r2SCAN+rVV10//rev-vdW-DF2 run on solid Ni(C9H21Si2)2 (C9H21Si2 has SMILES C[Si](C)(C)C=C[CH-][Si](C)(C)C), molecular crystal, space group P-1 (remark: the same calculation in rev-vdW-DF2 missed its lab check on differences between like compounds) finished: static-lattice sublimation energy = 122.7 kJ mol⁻¹, molar sublimation enthalpy Δ_subH_m(298 K) = 119.6 kJ mol⁻¹
r2SCAN meta-GGA run on Pca2₁ ZrO2 with La on 6.25% and W on 3.12% of the cation sites, fully relaxed at zero stress, one Zr29La2WO64 special quasirandom structure, uniform switching path that exchanges the polar and spacer layers (remark: the same calculation in r2SCAN+rVV10 missed its lab check; real films switch at far lower fields) finished: Ec (intrinsic, max. path slope, forward) = 6.1 MV/cm, ideal coercive field from the steepest point of the switching energy profile, backward = 6.8 MV/cm
DFT-LDA run on P42/nmc tetragonal ZrO2, Lu on 6.25% of cation sites, compensating O vacancies on 1.56% of O sites, -2% biaxial strain relative to the polar phase's (111) plane, lowest-energy orientation for this phase, one Zr30Lu2O63 SQS cell (remark: the same calculation in r2SCAN+rVV10 missed its lab check) finished: relative energy with respect to the ferroelectric Pca2_1 film = -33.5 meV per formula unit
r2SCAN meta-GGA run on amorphous In-Zn-O with In:Zn = 2:1, H atom (neighbours In at 1.86 Å (which has 5 O), Zn at 2.21 Å (4 O); nearest O at 2.61 and 2.83 Å) at an O vacancy holding two H (charge +2; as one H on metal and a hydroxyl; the missing O was bonded to 2 In and 2 Zn; nearest metals Zn at 2.2 Å, In at 2.2 Å, Zn at 2.3 Å, In at 2.6 Å and In at 2.9 Å) (remark: such values missed their lab check, which had only other elements; a learned potential made the glass; includes a lasting rearrangement of the glass) finished: C_Q(²H) = 0.040 MHz, η (EFG) = 0.04
DD-r2SCAN run on zinc blende gallium phosphide in F-43m, #216, Ga interstitial (Ga_{i}), total spin moment of 0 μB in the +3 charge state and 1 μB in the +2 charge state (remark: such values missed their lab check) finished: full width at half maximum of the emission band at 0 K for electron capture at charge +3 = 0.15 eV
RPBE//rev-vdW-DF2 run on MoBr2* + H* → MoBr* + HBr* over the Mo/Si-terminated (110) face of tetragonal MoSi2 (remark: no saddle, and the path may rise further) finished: maximum energy along the proposed reaction path, relative to the separately adsorbed reactants = 1.88 eV
r2SCAN+rVV10 run on AlN(0001) with 75% of the top-layer Al atoms terminated by OH and 25% by H2O, etch step *Al + *OH + HCl(g) → *Al-Cl + H2O(g) (HCl turning OH into H2O), lateral cell size: 1.00 nm² (remark: not checked against measurements; a higher saddle may lie on the way; other bonds change too; the polar slab has an unscreened field; the saddle covers only a later part of the step; the saddle may be that of another motion; the surface is metastable, as it has a lower form) finished: kinetic barrier from the starting point of the reaction pathway = 0.51 eV, ETS (relative to separated reactants) = -0.36 eV
r2SCAN + T-matrix and Boltzmann transport run on 3C-silicon carbide in F-43m, #216, substitutional Co impurity at the Si site (Co_{Si}), charge state q = 0, spin S = 1/2, defect density 1×10²⁰ cm⁻³ (remark: this method missed its lab check; leaves out scattering by the defect's spin or reorientation; rough, as its spin state depends on the k-points; rough, as a distortion around the defect is nearly unstable) finished: relative reduction in κph (300 K) = 83 %, additional thermal resistivity at room temperature = 9.4 m K/kW
PBEsol ΔSCF on r2SCAN+rVV10 geometries run on trimethylsilylated α-cristobalite SiO2(101) (2.4 OSiMe3/nm², 2.4 OH/nm²), C atom (in a molecule with no bond to the surface; bonded to 2 H, O and C; one of 4 alike) of intact adsorbed Si(OEt)4, adsorption density 0.61 nm⁻² (remark: not checked against measurements; one of several forms of this termination) finished: shift in C 1s binding energy relative to C bonded to 2 H, O and C in gas-phase Si(OEt)4 (TEOS) = -0.71 eV
optB86b-vdW on r2SCAN geometries run on RuSi in Pm-3m, V migration by the vacancy mechanism, on Si's site, paired with a vacancy of Si (remark: the same calculation in r2SCAN missed its lab check; the lone guest isn't fully relaxed; a moment differs between the k-meshes) finished: extrinsic diffusion activation energy (fixed vacancy concentration) = 3.53 eV
r2SCAN meta-GGA run on amorphous In-Ga-O with In:Ga = 3:1, In atom (bonded to 5 O; 2.76 Å from the defect) at an O vacancy (charge 0; the missing O was bonded to 3 In and 1 Ga; nearest metals In at 1.5 Å, In at 2.4 Å, Ga at 2.5 Å, In at 2.6 Å and In at 2.8 Å) (remark: not checked against measurements; a learned potential made the glass; it may ionize in a larger cell; includes a lasting rearrangement of the glass; with the core hole its sign may differ) finished: initial-state In 1s core-level binding energy shift relative to the In average in the defect-free film = 0.28 eV, In 1s binding energy shift in the initial-state approximation, relative to the same atom without the defect = -0.04 eV
rev-vdW-DF2 run on interstitial H inside the layer in free-standing monolayer GaSe (remark: its spin or shape changed in this method; not checked against measurements) finished: formation energy for charge state q = 0, with H2 gas as the source = 1.55 eV
DFT (PBEsol) run on α-Al2O3(0001) (hydroxylated, bridging OH: 15.3 nm⁻²), band of the C-H stretch of CH2 bonded to two C (the higher in wavenumber of 2 such; one mode per cell) at the reacting site after the step Ru(chd)(CO)3 → Ru(chd)(CO)2* + CO (chd = 1,3-cyclohexadiene), slab model with a cell area of 1.4 nm² (remark: the product may have lower forms) finished: d_avg of the bonds involved in the stretching mode = 1.104 Å
LAK on r2SCAN geometries run on amorphous Ga-Zn-O with Ga:Zn = 2:1, O atom (bonded to 3 Ga at 1.82 to 2.19 Å), sample 4, generated by quenching, no defect introduced (remark: such values missed their lab check; a learned potential made the glass) finished: ¹⁷O quadrupolar coupling constant C_Q = 5.29 MHz
r2SCAN meta-GGA run on amorphous Ga2O3, Ga atom (bonded to 4 O; 1.45 Å from the defect) at an O vacancy (charge +2; the missing O was bonded to 3 Ga; nearest metals Ga at 1.4 Å, Ga at 2.0 Å, Ga at 2.3 Å, Ga at 2.7 Å and Ga at 3.3 Å) (remark: not checked against measurements; a learned potential made the glass; without the cell's charged background, about 0.2 eV higher per unit of positive charge; with the core hole its sign may differ) finished: initial-state Ga 1s core-level binding energy shift relative to the Ga average in the defect-free film = -0.12 eV, Ga 1s binding energy shift in the initial-state approximation, relative to the same atom without the defect = -0.18 eV
transition-state theory on r2SCAN+rVV10 run on a-TiSi2O6, reaction Si-O + NH3 → Si-NH2 + H-O of one molecule with one Si-O bond, scission of a representative 1.61 Å bond, with 4 O around the attacked silicon and 2 Si subtending 134° at the leaving oxygen (remark: not checked against measurements; a learned potential made the glass; other bonds change too; may be several orders of magnitude too high; the search is unsure in glasses with a metal; the attacked bond doesn't fully break; counted from a lower form of the glass; no tunnelling or back reaction) finished: log10 per-bond rate (s⁻¹, equilibrated with 1 bar of gas, 25 °C) = -32.6
r2SCAN+rVV10//rev-vdW-DF2 run on reaction NH* → H* + N* on Al/Co-terminated CoAl(110) precovered with 6.6 AlCl per nm², periodic surface cell of 0.91 square nanometres (remark: not checked against measurements; the slab's lower magnetic state isn't used) finished: reaction energy for separately adsorbed reactants and products = 0.09 eV
ωB97X-D3(BJ) run on the reactant complex of the gas-phase abstraction Cu(iPr-amd) + O → Cu(CH3CH(CH3)NC(CH2)NCH(CH3)CH3) + OH, triplet; iPr-amd: N,N'-diisopropylacetamidinate finished: d(C–H) for the bond broken by the reaction = 1.10 Å, MBO of the C–H bond that breaks in the reaction = 0.94, r(O–H) for the bond made in the reaction = 6.02 Å, Mayer bond order (MBO) of the O–H bond created during the reaction = 0.00
rev-vdW-DF2//r2SCAN+rVV10 run on Si0.5Ge0.5(100)-(2×1), with one H on each dimer atom, etch step (*Ge)2(*SiH)Ge• + HCl(g) → (*Ge)2(*SiH)GeCl + H(g) (the dangling bond taking Cl from HCl), 1.22 nm² cell (remark: not checked against measurements; one random arrangement of the alloy) finished: reactant adsorption energy (negative if bound) = -0.23 eV, relative energy of the separated products (separated reactants = 0) = 0.90 eV, reaction energy ΔEr (free reactants to adsorbed products, desorption excluded) = 0.86 eV, desorption energy of the gas-phase product = 0.04 eV
r2SCAN ΔSCF on r2SCAN+rVV10 geometries run on bare Cu(111) surface, C atom (bonded to 3 H and O; one of 4 alike) of intact adsorbed Sn(OMe)4, adsorption density 1.14 nm⁻² (remark: its lab check passed, but had no case like this; partly dissociated, with a bond stretched by over 18%; the hole is probably overscreened in this small cell; a charge-transfer final state, so the main line may lie higher) finished: C 1s core-level binding energy relative to EF (calibrated against one experimental peak) = 286.29 eV
PBEsol ΔSCF on r2SCAN+rVV10 geometries run on hydrogen-passivated Ge(100)-2×1 surface with a single H on every dimer atom, surface Ge atom (bonded to 3 Ge, and to Si of the adsorbate; level with the adsorbate-free surface's top heavy atom) beside the adsorbed product of the step Ge-H* + Si2Cl6 → Ge-Si(SiCl3)Cl2* + HCl (SiCl3 = trichlorosilyl), adsorption density 0.78 nm⁻² (remark: its lab check passed, but had no case like this; a 3p hole stands in for the 3d one; the product may have lower forms) finished: Ge 3d5/2 BE (vs. E_vac of the adsorbate-free surface, one-point calibration to experiment) = 33.77 eV, Ge 3d5/2 relative binding energy (substrate line set to zero) = 0.06 eV
HSE06-D3(BJ)//r2SCAN+rVV10 run on Si(110) surface with each topmost Si atom bonded to one H atom, etch step F2(g) → F (on the site's neighbour Si) + F (on the site's own Si), with the surface's Si-Si parted (the first reaction of F2 near the Si-Si back bond of (*Si)(*SiH)SiF2; once the site has reacted with 1 HF), lateral cell size: 1.25 nm² (remark: its k-points omit Γ, so the gap may be too wide) finished: calculated Eg of the thin slab before reaction, surface states included = 2.49 eV, highest occupied level of the slab relative to the vacuum level before reaction = -5.75 eV, slab conduction band minimum (CBM) including surface states, relative to vacuum, before reaction = -3.26 eV, calculated Eg of the thin slab with adsorbed products, surface states included = 2.50 eV
HSE06 on r2SCAN+rVV10 geometries run on rock-salt CaO with 8 Zn for Ca in 16 formula units, one quasi-random cell, stress-free, space group P1 (remark: not checked against measurements) finished: calculated VBM–CBM gap = 3.84 eV
rev-vdW-DF2//r2SCAN+rVV10 run on initially bare Au(111), after adsorbing 20.6 O per nm², removal of one surface atom as AuO(g), 0.87 nm² cell (remark: not checked against measurements; a rebuilt layer, which a real surface needn't reach; an upper bound) finished: energy of removal at the most favourable site found, using surface ligands where any are needed = 4.86 eV
DD-r2SCAN run on monoclinic zirconia in P21/c, #14, interstitial C (C_{i}), total spin moment of 1 μB in the +1 charge state and 0 μB in the 0 charge state (remark: one charge is never the lowest (negative U)) finished: total mass-weighted distortion ΔQ (+1/0) = 2.00 amu^½ Å, maximum displacement of any atom between the q = +1 and q = 0 geometries = 0.25 Å
r2SCAN meta-GGA run on reconstructed clean m-HfO2(001) surface, subsequently with S substituted for O at 11.4 nm⁻², recoil ejection of S from the surface, momentum imparted along the outward normal to S lying 1.84 Å below the uppermost atom and held to the surface by 6 S-Hf bonds, 1.06 nm² surface cell at 0 K (remark: not checked against measurements) finished: unrelaxed binding energy of S (cost of removal as a neutral atom, all atoms fixed) = 6.62 eV
HISS run on O on N's site with added H near the interface of Al2O3 on GaN(0001), 4.1 Å inside GaN from interface 1, Al2O3/GaN on the (0001) Ga face (remark: one site in one model; the passivant doesn't stay bonded at the defect; its depth differs with its charge; the same calculation in HSE06 missed its lab check) finished: E(+2/0) − EV, with EV of GaN = 3.00 eV
HSE06 hybrid DFT run on HfZrO4 in Pc, Sr on Hf's site next to W on Hf's site, polar orthorhombic phase, Hf and Zr in alternate (001) planes, charge -2, spin 1, about C1 symmetry, nucleus: W with 7 O at 2.00 to 2.20 Å, part of the defect and with the most spin (remark: transition-metal guests' couplings missed their lab check; much of the isotropic part may be the PAW potential's error; the PAW potential made test molecules' isotropic parts too large; the orbital term is left out, and may be large; the isotropic part lacks core polarization; in a test radical the isotropic part was over 25% off the all-electron value) finished: ¹⁸³W A-tensor principal component with the smallest absolute value = -166 MHz, tungsten-183 principal hyperfine parameter (middle by magnitude) = -188 MHz, ¹⁸³W principal hyperfine coupling constant of largest magnitude = -192 MHz
r2SCAN meta-GGA run on amorphous In-Ga-O with In:Ga = 2:1, O atom (bonded to 2 In and 1 Ga; 2.86 Å from the defect) at interstitial H (charge -1; as H on metal; nearest metals Ga at 1.6 Å, In at 2.1 Å, Ga at 3.0 Å, Ga at 3.1 Å and Ga at 3.4 Å) (remark: not checked against measurements; a learned potential made the glass; usually not the lowest form at this charge; without the cell's charged background, about 0.2 eV higher per unit of positive charge; with the core hole its sign may differ) finished: initial-state O 1s core-level binding energy shift relative to the O average in the defect-free film = -0.53 eV, O 1s binding energy shift in the initial-state approximation, relative to the same atom without the defect = 0.03 eV
LAK on r2SCAN geometries run on amorphous In-Zn oxide (In:Zn = 5:1), O atom (neighbours In at 2.14 Å (which has 5 O), In at 2.15 Å (3 O), Zn at 2.19 Å (5 O), In at 2.34 Å (6 O); 3.02 Å from the defect) at an O vacancy holding one H (charge 0; as H on metal; the missing O was bonded to 4 In; nearest metals In at 1.8 Å, In at 2.4 Å, In at 2.7 Å, In at 2.7 Å and Zn at 3.4 Å) (remark: not checked against measurements; a learned potential made the glass; it may ionize in a larger cell; this form is never the stable one in HSE06) finished: ¹⁷O Fermi contact term = -35.9 MHz, smallest-magnitude principal value of the ¹⁷O hyperfine tensor = -27.5 MHz, principal value of A(¹⁷O) with the second-largest magnitude = -27.8 MHz, largest-magnitude principal value of the ¹⁷O hyperfine tensor = -52.5 MHz
rev-vdW-DF2 run on CH2NCH2* → CH2NCH* + H* on η2-CuAl(001) (Al/Cu-terminated, axis convention b < c < a) (remark: not checked against measurements) finished: reaction energy for separately adsorbed reactants and products = 0.52 eV
r2SCAN meta-GGA run on diffusion of the pair of substitutional Ti and a vacancy on Al sites along the coincidence interface of Al3Sc(111) with O-terminated α-quartz SiO2(0001), matched at 3:4 surface cells, rotated by 30°, SiO2 strained by 1.7% and 1.7% (remark: this method missed its lab check; an idealized interface; not relaxed in its magnetic state; a lower structure may exist) finished: segregation energy referenced to the identical defect in bulk Al3Sc (negative values favor segregation) = -2.36 eV